| compound | symmetry | case | theory | remark | result |
|---|---|---|---|---|---|
| NiSi | Pnma | interstitial Si | r2SCAN + transition-state theory with r2SCAN vibrations | this method missed its lab check on diffusion in compounds; its lowest form is Si on Ni's site plus Ni interstitial | base-10 logarithm of the b-axis defect diffusivity in cm²/s at 300 °C -11.9 |
| alpha-quartz GeO2 | P3121 | vacancy of O next to interstitial H, charge +1 | r2SCAN | such values missed their lab check | O 1s EB(defective) − EB(pristine) in the initial-state picture for an atom 3.7 Å from the defect centre 0.78 eV; Ge 2p EB(defective) − EB(pristine) in the initial-state picture for an atom 3.8 Å from the defect centre 0.67 eV; O 1s EB(defective) − EB(pristine) in the initial-state picture for an atom 3.9 Å from the defect centre 0.65 eV; O 1s EB(defective) − EB(pristine) in the initial-state picture for an atom 4.2 Å from the defect centre 0.59 eV; O 1s EB(defective) − EB(pristine) in the initial-state picture for an atom 4.4 Å from the defect centre 0.76 eV |
| F_O defect in a-Ga-Zn-O (Ga/Zn = 5/1) | - | O site originally coordinated by three Ga atoms at 1.79, 1.88 and 1.91 Å | r2SCAN | a learned potential made the glass; not checked against measurements; one site in one model | (−/+) CTL below the CBM 0.44 eV |
| single Ir adatom at an A-type step on Ir(111) with 50% Ag in the edge row, at every other site | - | - | PBEsol | the adatom is metastable, as it's lower once it enters or rearranges the surface; the added element's arrangement is assumed | E(step foot) − E(terrace) -1.205 eV |